{"formula": "HCO adsorbed on the Mo(110) surface precovered with 1.7 × 10^14 (CH₃)₃CN/cm²", "case": "surface cell area 1.75 nm²", "xc": "rev-vdW-DF2", "remark": "this method missed its lab check on clean surfaces; the clean surface's cell may differ in width", "change in adsorption energy from the clean surface (positive if weaker) [eV]": -0.08}
{"formula": "N2O adsorbed on Ru(0001) precovered with 1.3 hfac per nm²", "case": "1.59 nm² cell, hfac: hexafluoroacetylacetonate", "xc": "r²SCAN+rVV10//rev-vdW-DF2", "remark": "the same calculation in rev-vdW-DF2 missed its lab check on clean surfaces; an adsorbed state may be short-lived; the clean surface's cell may differ in width", "change in adsorption energy from the clean surface (positive if weaker) [eV]": 0.05}